Compound, System, Theory, Quadrupole coupling eQVzz/h of ⁶⁷Zn [MHz], Net spin on the atom (in its Voronoi cell) [electrons]
ZnO, "Ru_Zn, charge 0, spin 2, about Cs symmetry, nucleus: Zn with 4 O at 1.96 to 1.97 Å, 3.15 Å from the atom with the most spin, mean of 2 alike", r²SCAN on HSE06 geometries, -4.30, 0.013